Simulation summary

The reaction [CH3O3S]* + Ru(tmm)(CO)3 → [CH3O3S]Ru(tmm)(CO)2* + CO (Ru(tmm)(CO)3 = tricarbonyl(trimethylenemethane)ruthenium) at a full inhibitor layer of methanesulfonic acid (bound by MeSO3H + OH* → CH3SO3* + H2O; 3.4 per nm²), less one molecule per cell, on amorphous SiO2 surface with an OH density of 4.1 nm⁻² (in-plane cell area 1.45 nm²) was studied in r2SCAN+rVV10 (remark: not checked against measurements; an unconfirmed saddle; one patch of a glass that a learned potential made; the slab has a lower form), where its apparent activation energy relative to the separated reactants equals 1.25 eV and its energy barrier with respect to the adsorbed state equals 2.09 eV. Within r2SCAN+rVV10, the reaction [C5H4N]* + HfCp(NMe2)3 → NMe2* + [C5H4N]Hf(C5H5)(NMe2)2* (HfCp(NMe2)3 = (cyclopentadienyl)tris(dimethylamido)hafnium) at a full inhibitor layer of pyridine (bound by pyridine → C5H4N* + ½ H2; 4.7 per nm²), less one molecule per cell, on bare W(110) (1.48 nm² cell) (remark: not checked against measurements; a structure isn't fully relaxed; from a constrained structure, not a true saddle) is found to have an apparent activation energy relative to the separated reactants of 1.35 eV and an energy barrier with respect to the adsorbed state of 2.49 eV. The reaction [C6H13S]* + Ru(EtCp)2 → EtCp* + [C6H13S]Ru(EtCp) (Ru(EtCp)2 = bis(ethylcyclopentadienyl)ruthenium) at a full inhibitor layer of hexanethiol (bound by HexSH → C6H13S* + ½ H2; 5.7 per nm²), less one molecule per cell, on bare Ru(0001) slab (in-plane cell area 1.57 nm²) was studied in r2SCAN+rVV10 (remark: not checked against measurements; an inhibitor lifts off the surface, over an unknown barrier; includes a rearrangement of the surface; the top may be a constrained point on the way into the layer), where its apparent activation energy relative to the separated reactants equals 3.02 eV. Within rev-vdW-DF2 on r2SCAN+rVV10 geometries, the reaction Si-H + HCl → Si-Cl + H2 of one molecule with one Si-H bond in hydrogenated a-SiC containing 42 atom % H (Si40C44H60 supercell) (typical-bond average, N = 3) (remark: barely checked against measurements; the glass is a bond-switching model; probably about 0.2 eV too low, to judge by coupled cluster on molecules) is found to have an energy of the activated complex relative to the free gas and the bare glass of 1.62 eV and an ETS − E(lowest state of the molecule beside the bond) of 1.43 eV. The reaction O-H* + HfCl4 → O-HfCl3* + HCl at a full inhibitor layer of acetylacetone (enol) (bound by Hacac + OH* → C5H7O2* + H2O; 2.8 per nm²) on native oxide of Co metal (wurtzite CoO(0001) model, 5.7 bridging OH groups per nm²) (in-plane cell area 1.40 nm²) was studied in optB88-vdW//r2SCAN+rVV10 (remark: not checked against measurements; from a constrained structure, not a true saddle; the products lie above the transition state; this method nearly closes the oxide's gap), where its apparent activation energy relative to the separated reactants equals -1.53 eV and its inhibitor-induced shift in transition-state energy (inhibited minus uninhibited surface, each at its best site) equals 0.74 eV. The reaction SiH3(NiPr2) → SiH3* + NiPr2* (SiH3(NiPr2) = (diisopropylamino)silane) at a full inhibitor layer of butanethiol (bound by BuSH → C4H9S* + ½ H2; 5.9 per nm²) on bare Mo(110) slab (in-plane cell area 1.54 nm²) was studied in rev-vdW-DF2//r2SCAN+rVV10 (remark: not checked against measurements; a structure isn't fully relaxed; from a constrained structure, not a true saddle; the inhibitors move aside, over an unknown barrier), where its apparent activation energy relative to the separated reactants equals 5.78 eV, its energy barrier with respect to the adsorbed state equals 6.16 eV and its inhibitor-induced shift in transition-state energy (inhibited minus uninhibited surface, each at its best site) equals 8.16 eV. The reaction [C4H9S]* + MoO2Cl2 → Cl* + [C4H9S]MoO2Cl at a full inhibitor layer of butanethiol (bound by BuSH + OH* → C4H9S* + H2O; 3.3 per nm²), less one molecule per cell, on amorphous HfO2 with 6.7 OH per nm² (1.19 nm² cell) was studied in rev-vdW-DF2//r2SCAN+rVV10 (remark: not checked against measurements; from a constrained structure, not a true saddle; one patch of a glass that a learned potential made; the constraint may raise the top), where its apparent activation energy relative to the separated reactants equals -0.60 eV and its energy barrier with respect to the adsorbed state equals 0.39 eV. The reaction Si-N + H2O → Si-OH + H-N of one molecule with one Si-N bond in amorphous hydrogenated silicon-rich nitride (SiN:H) with 13 atomic percent hydrogen (simulation cell Si52N56H16) (typical-bond average, N = 3) was studied in r2SCAN+rVV10 (remark: barely checked against measurements; the glass is a bond-switching model; probably about 0.2 eV too low, to judge by coupled cluster on molecules; many such bonds gave no path; at some sites the attacked bond doesn't fully break), where its energy of the activated complex relative to the free gas and the bare glass equals 1.31 eV. The reaction RuO3(OH)* + H2 → RuHO2(OH)2* on TiN(111), with a full layer of O in the places of the next N, and H on one O in three, carrying the product of O-H* + RuO4 → O* and (RuO4·H)* (in-plane cell area 0.93 nm²) was studied in RPBE//r2SCAN+rVV10 (remark: not checked against measurements; the reference surface relaxed to a lower form), where its apparent activation energy relative to the separated reactants equals 0.38 eV and its adsorbed-product state energy with respect to the isolated reactants equals -0.86 eV. Within rev-vdW-DF2//r2SCAN+rVV10, the reaction O-H* + SiH2Cl2 → O-SiH2Cl* + HCl (first ligand exchange) on hydroxylated wurtzite ZnO(0001) with 5.6×10¹⁴ cm⁻² bridging OH groups (in-plane supercell area 1.08 nm²) (remark: r2SCAN+rVV10 missed its lab check on barriers; the polar slab has an unscreened field; the products lie above the transition state; the saddle covers only part of the step) is found to have a TS energy vs. separated reactants of -1.00 eV. Within rev-vdW-DF2//r2SCAN+rVV10, the reaction Ru(EtCp)(NC4H4) → Ru(NC4H4)* + EtCp* (Ru(EtCp)(NC4H4) = (ethylcyclopentadienyl)(pyrrolyl)ruthenium) on bare Cu(111) slab (in-plane cell area 0.88 nm²) (remark: r2SCAN+rVV10 missed its lab check on barriers; crowded by its periodic images; the saddle may be that of another motion) is found to have an apparent activation energy relative to the separated reactants of 1.19 eV. The reaction Hf(OiPr)4 → Hf(OiPr)3* + OiPr* (Hf(OiPr)4 = tetraisopropoxohafnium) on amorphous Al2O3 surface with an OH density of 7.2 nm⁻² (in-plane cell area 2.22 nm²) was studied in r2SCAN+rVV10 (remark: this method missed its lab check on barriers; a higher saddle may lie on the way; an unconfirmed saddle; one patch of a glass that a learned potential made; other bonds change too; the saddle may be that of another motion; the slab has a lower form), where its apparent activation energy relative to the separated reactants equals -2.71 eV. Within optB88-vdW//r2SCAN+rVV10, the reaction [C4H10O3P]H* + HfCl4 → [C4H10O3P]HfCl3* + HCl at a full inhibitor layer of butylphosphonic acid (bound by BuPO3H2 + OH* → PC4H10O3* + H2O; 4.5 per nm²) on monoclinic ZrO2(-111), hydroxylated (4.5 bridging OH per nm²) (in-plane cell area 1.33 nm²) (remark: not checked against measurements; an unconfirmed saddle; the reference layer relaxed to a lower form) is found to have an apparent activation energy relative to the separated reactants of 0.09 eV and an energy barrier with respect to the adsorbed state of 1.37 eV. The reaction [C5HF6O2]* + Ru(EtCp)2 → EtCp* + [C5HF6O2]Ru(EtCp) (Ru(EtCp)2 = bis(ethylcyclopentadienyl)ruthenium) at a full inhibitor layer of hexafluoroacetylacetone (enol) (bound by Hhfac + NH2* → C5HO2F6* + NH3; 1.7 per nm²) on a-Si3N4 surface bearing 4.3 NH2 groups and 4.3 NH groups per nm² (in-plane cell area 1.16 nm²) was studied in optB88-vdW//r2SCAN+rVV10 (remark: not checked against measurements; from a constrained structure, not a true saddle; its edge-sharing tetrahedra may be unusually reactive; one patch of a glass that a learned potential made; the slab has a lower form), where its apparent activation energy relative to the separated reactants equals 4.10 eV and its energy barrier with respect to the adsorbed state equals 5.01 eV. The reaction Si-C + HBr → Si-Br + H-C of one molecule with one Si-C bond in amorphous SiCN:H dielectric whose H atomic fraction is 39% (represented by Si36N22C28H54) (scission of one 1.92 Å bond chosen for its low-lying transition state, with 2 N and 2 C around the attacked silicon and 1 H and 3 Si around the leaving carbon, whose other bonds lie 93°, 102° and 146° from it) was studied in rev-vdW-DF2 on r2SCAN+rVV10 geometries (remark: barely checked against measurements; the glass is a bond-switching model; probably about 0.2 eV too low, to judge by coupled cluster on molecules; the highest of 2 saddles), where its energy of the activated complex relative to the free gas and the bare glass equals -0.19 eV and its ETS − E(lowest state of the molecule beside the bond) equals 0.34 eV. The reaction Si-Si + H2O → Si-OH + H-Si of one molecule with one Si-Si bond in hydrogenated amorphous silicon, with 10% H (modelled as H12Si108) (at one 2.34 Å bond picked as typical, with the attacked Si bonded to 4 Si, and the leaving Si to 4 Si at angles of 106°, 106° and 109° to the bond) was studied in r2SCAN on r2SCAN+rVV10 geometries (remark: barely checked against measurements; a learned potential made the glass; other bonds change too; some cells of the glass have a lower form; probably about 0.2 eV too low, to judge by coupled cluster on molecules; the highest of 2 saddles; a higher saddle may lie on the way), where its energy of the activated complex relative to the free gas and the bare glass equals 2.18 eV. The reaction O-H* + HfCl4 → O-HfCl3* + HCl on amorphous InGaZnO4 surface with an OH density of 6.9 nm⁻² (in-plane cell area 1.16 nm²) was studied in r2SCAN+rVV10 (remark: this method missed its lab check on barriers; one patch of a glass that a learned potential made; the slab has a lower form), where its apparent activation energy relative to the separated reactants equals -1.82 eV. The reaction O-H* + Hf(NMe2)4 → O-Hf(NMe2)3* + HNMe2 (Hf(NMe2)4 = tetrakis(dimethylamido)hafnium) at a full inhibitor layer of trimethoxy(propyl)silane (bound by Si(nPr)(OMe)3 + H* → SiC5H13O2* + CH4O; 1.6 per nm²), less one molecule per cell, on amorphous Ta2O5 surface with an OH density of 4.7 nm⁻² (in-plane cell area 1.27 nm²) was studied in HSE06-D3(BJ)//r2SCAN+rVV10 (remark: not checked against measurements; a higher saddle may lie on the way; an unconfirmed saddle; one patch of a glass that a learned potential made; the slab has a lower form), where its apparent activation energy relative to the separated reactants equals -1.42 eV. The reaction Al-O + H2O → Al-OH + H-O of one molecule with one Al-O bond in HfAl2O5 in the amorphous state (reaction at Al in 4-fold O coordination, cleaving a representative 1.77 Å bond to O that is linked to 2 Al and 1 Hf at 113° and 142° to the cleaved bond) was studied in rev-vdW-DF2 on r2SCAN+rVV10 geometries (remark: barely checked against measurements; a learned potential made the glass; other bonds change too; probably about 0.2 eV too low, to judge by coupled cluster on molecules; the search is unsure in glasses with a metal; the attacked bond doesn't fully break; a higher saddle may lie on the way), where its energy of the activated complex relative to the free gas and the bare glass equals 1.27 eV. The reaction B-N + H2 → B-H + H-N of one molecule with one B-N bond in amorphous SiBCN with 8 at.% H (Si28B24N54C8H10 model) (for a typical B–N bond of 1.46 Å, with 2 N and 1 C neighbors on the attacked B and 2 B and 1 Si on the leaving N, whose other bonds make angles of 113° and 137° with this bond) was studied in rev-vdW-DF2 on r2SCAN+rVV10 geometries (remark: barely checked against measurements; the glass is a bond-switching model; other bonds change too; this glass's gap and easiest reactions may be those of defects; probably about 0.2 eV too low, to judge by coupled cluster on molecules), where its energy of the activated complex relative to the free gas and the bare glass equals 1.84 eV and its ETS − E(lowest state of the molecule beside the bond) equals 2.03 eV. The reaction P-O + HCl → P-Cl + H-O of one molecule with one P-O bond in PSG with a 1:8 P:Si atomic ratio (modeled as Si32P4O74) (for one 1.58 Å P–O bond chosen for a low-energy transition state, attacked P bonded to 4 O, leaving O bonded to 1 P and 1 Si with a bond angle of 137°) was studied in PBE0-D3(BJ) on r2SCAN+rVV10 geometries (remark: barely checked against measurements; the glass is a bond-switching model; other bonds change too; probably about 0.2 eV too low, to judge by coupled cluster on molecules; the highest of 2 saddles), where its energy of the activated complex relative to the free gas and the bare glass equals 1.28 eV and its ETS − E(lowest state of the molecule beside the bond) equals 1.49 eV.